We ran r2SCAN+rVV10 on HfSnTiSe6 in Cm (remark: doubtful: it includes the strain energy of another functional's geometry) and found that its Hf₂TiSe₆–Sn₂TiSe₆ mixing energy (C2/m endmembers as reference) is 10.06 meV atom⁻¹.